{"formula": "TiS2", "sg": "Pca21", "case": "on the lattice of HfS2", "xc": "r2SCAN", "hole mass (harmonic mean over directions) [m_e]": 0.484}